First-principles data

Within r2SCAN+U, Ce₃O₈Pu (space group R-3m) is found to have a magnetisation of 0.29 T.
CsK2NpO4 (space group C2/m) was studied in r2SCAN+U, where its magnetisation equals 0.14 T.
Cl₅GdRa (space group C2/c) was studied in r2SCAN+rVV10, where its magnetisation equals 0.44 T.
Within r2SCAN+U, Sr3Nb2MoO9 (space group P-3m1) is found to have a magnetisation of 0.12 T and a spin polarisation at Fermi level of -100 %.
Within r2SCAN meta-GGA, Cu₃MnS₄ (space group Pmn2₁) is found to have a magnetisation of 0.16 T and a spin polarisation at Fermi level of 92 %.
CaLaN (space group P4/nmm) was studied in r2SCAN+rVV10, where its magnetisation equals 0.057 T and its spin polarisation at Fermi level equals -16 %.
Within r2SCAN meta-GGA, Ga₂Ru₂Y (space group I4/mmm) is found to have a magnetisation of 0.11 T and a spin polarisation at Fermi level of -5 %.
Within r2SCAN meta-GGA, Al₃NbSc₆ (space group P2₁/m) is found to have a magnetisation of 0.034 T and a spin polarisation at Fermi level of 11 %.